[r²SCAN] Ni4GeB (Pnma, orthorhombic): formation energy = -0.26 eV per atom
[r²SCAN+rVV10] KLiAgAsS4 (I-4): formation energy = -0.74 eV per atom